Task: estimate the DFT-r2SCAN result for Y<sub>2</sub>Cu<sub>2</sub>Sn<sub>3</sub> (space group Cmcm).
Answer: mean interband ε2 from 800 to 2500 nm 29